Calculated properties

bare (110) face of tungsten, inhibitor layer of 1-hexyne (bound by BuCCH → C6H9* + ½ H2), 1.48 nm² cell, 0.7 molecules per nm² by r2SCAN+rVV10 → fraction of surface area covered by the molecules' vdW spheres 0.24, diameter of the largest opening between the molecules 8.9 angstrom, average height of each molecule's highest atom above the surface 5.1 angstrom
amorphous Al<sub>2</sub>O<sub>3</sub> with 7.2×10¹⁴ OH/cm², inhibitor layer of aniline (bound by aniline + OH* → C6H6N* + H2O), 1.11 nm² cell, 0.9 molecules per nm² by r2SCAN+rVV10 (remark: one patch of a glass that a learned potential made; the slab has a lower form) → fraction of surface area covered by the molecules' vdW spheres 0.34, diameter of the largest opening between the molecules 7.4 angstrom, average height of each molecule's highest atom above the surface 2.2 angstrom
clean TiN (100) facet, inhibitor layer of butanoic acid (bound by nPrCOOH → C4H7O2* + ½ H2), 1.78 nm² cell, 0.6 molecules per nm² by r2SCAN+rVV10 (remark: its electronic state is in doubt) → fraction of surface area covered by the molecules' vdW spheres 0.15, diameter of the largest opening between the molecules 12.2 angstrom, average height of each molecule's highest atom above the surface 5.4 angstrom
amorphous SiO2 with 4.1 OH per nm², inhibitor layer of FC6H4NH2 (bound by FC6H4NH2 + OH* → C6H5NF* + H2O), 1.45 nm² cell, 0.7 molecules per nm² by r2SCAN+rVV10 (remark: one patch of a glass that a learned potential made; the slab has a lower form; this layer may not form) → fraction of surface area covered by the molecules' vdW spheres 0.26, diameter of the largest opening between the molecules 8.7 angstrom, average height of each molecule's highest atom above the surface 1.2 angstrom